First-principles data

PET-OMAD-S (machine-learned potential) run on monoclinic Ta2Nb4C3 (Cm, monoclinic), Mo substituting for Nb (site 4 of 4), substitution level 1/12 finished: substitutional energy = 0.52 eV
r²SCAN+D3(BJ)-ATM run on tetragonal Sr4CaO5 (I4/m, tetragonal), Cu substituting for Ca, substitution level 1/4 finished: substitutional energy = 6.25 eV
HSE06 run on trigonal Y3Pt2AuZn3 (P31m, trigonal), Ni substituting for Pt, substitution level 1/6 (remark: doubtful: it includes the strain energy of another functional's geometry) finished: substitutional energy = 1.98 eV
r²SCAN+rVV10 run on tetragonal Ba5Hf4S13 (I4/mmm, tetragonal), Pb substituting for Ba (site 2 of 3), substitution level 1/10 finished: substitutional energy = 4.84 eV
MACE-MPA-0+D3(BJ) (machine-learned potential) run on tetragonal CdHg3Se4 (I-42m, tetragonal), As substituting for Se, substitution level 1/16 finished: substitutional energy = 1.01 eV
BLYP+D3(BJ) run on In8P5As3 (P3m1), Si substituting for P (site 5 of 5), 1 in 15 (remark: doubtful: it includes the strain energy of another functional's geometry) finished: substitutional energy = 1.59 eV
MACE-MPA-0 (machine-learned potential) run on monoclinic In5Al3P7Sb (Pm, monoclinic), N substituting for P (site 7 of 7), substitution level 1/14 finished: substitutional energy = 1.18 eV
PBEsol run on orthorhombic La2Pd3ZnSn4 (C222, orthorhombic), Pt substituting for Pd (5-fold site), substitution level 1/9 finished: substitutional energy = -0.22 eV
PBEsol run on CuAl2O4 (I41/amd), Cd substituting for Cu, 1 in 4 finished: substitutional energy = -1.14 eV
r²SCAN run on tetragonal Ta2AuAl (P4/mmm, tetragonal), Hg substituting for Al, substitution level 1/8 finished: substitutional energy = 1.81 eV
HSE06 run on CaY2Al9 (R-3m), W substituting for Ca, 1 in 4 (remark: doubtful) finished: substitutional energy = 2.83 eV
PBEsol run on stannite Cu2CdSiTe4, Bi substituting for Te, substitution level 1/16 finished: substitutional energy = 1.17 eV